Simulation summary

[RPBE//r²SCAN+rVV10] α-cristobalite SiO2(101) surface with 4.9 single silanols/nm², etch step (*O)3Si(NH2) + HCl(g) → (*O)3SiCl + NH3(g) (HCl replacing NH2), 1.63 nm² surface cell (remark: not checked against measurements): energy of the separated products relative to the separated reactants = -0.26 eV, adsorbed product complex energy with respect to the isolated reactants = -0.17 eV, energy required to desorb the volatile reaction product = -0.10 eV